First-principles data

| compound | space group | system | method | remark | result | experiment |
|---|---|---|---|---|---|---|
| ZrVNb2N4 | P3m1 | - | OFR2 | - | formation energy -1.4 eV per atom | - |
| TiAl3-type VPt3 | - | - | AM05 | - | calculated band gap 0.0 eV | - |
| Ca6S5Se | C2/m | -3% uniaxial strain along [100], other dimensions held | r²SCAN | - | energy relative to the unstrained cell 7.834 meV/atom; uniaxial stress, positive in tension -3.652 GPa | - |
| YMnFeAl2C | Pmmm | - | PBEsol+SOC | - | net magnetic moment 0.1 μB per atom | - |
| MgLuPt2Al2 | P-3m1 | - | MACE-MPA-0 (machine-learned potential) | - | volume 18 Å³ per atom | - |
| CaLi2Zn2 | I4/mmm | - | PBEsol | without LO-TO splitting | highest zone-center phonon frequency 372 cm⁻¹ | - |
| TiNi2Al | P63/mmc | - | PBEsol | - | density of states within about 0.2 eV of the Fermi level 0.708 states/eV per atom; shear modulus (Hill average) 66.32 GPa; Young's modulus (Hill average) 176.2 GPa; elastic constant C11 291.8 GPa; elastic constant C12 115.1 GPa; elastic constant C13 109.5 GPa | TiNi2Al (phase not stated): Young's modulus 262.3 GPa (reaction phase in brazed joint, nanoindentation) |
| CoAu3 | R-3m | - | PET-OMat-S (machine-learned potential) | - | bulk modulus 134 GPa | - |
| ordered InSb0.75As0.25 | Pm-3m | - | r²SCAN | - | bulk modulus 59 GPa | - |
| NbWV4 | F-43m | on the lattice of MnWV4 | PBEsol | without LO-TO splitting | highest zone-center phonon frequency 461 cm⁻¹ | - |
| SrZn2 | I41/amd | - | PBEsol | - | resistivity from phonons at 300 K (in the basal plane) 27.48 μΩ cm; resistivity from phonons at 300 K (along c) 31.84 μΩ cm; electron-phonon coupling constant λ 0.536; electrons' mean free path at 300 K 5.120 nm | - |
| NaFePb2O6 | R3 | - | PBEsol | - | net magnetic moment 0.2 μB per atom | - |
| La2IrTe | R-3m | - | BEEF-vdW | - | formation energy -1.2 eV per atom | - |
| Zr2TiNb6 | Fmmm | at 6 GPa | PBEsol | - | lowest optical phonon at the zone centre (negative if imaginary) 98.78 cm⁻¹ | - |
| HfPd2Cu | I4/mmm | - | r²SCAN | - | density of states within about 0.2 eV of the Fermi level 0.362 states/eV per atom; mean Fermi velocity 5.604 10⁵ m/s; Drude plasma energy (mean over directions) 4.713 eV; Drude plasma energy (in the basal plane) 4.479 eV; Drude plasma energy (along c) 5.149 eV; resistivity times mean free path, ρλ (mean over directions) 13.95 10⁻¹⁶ Ω m² | - |
| ordered TiTa0.5Nb0.5C2 | Pmmm | - | PBEsol+DMFT | - | calculated band gap 0.0 eV | - |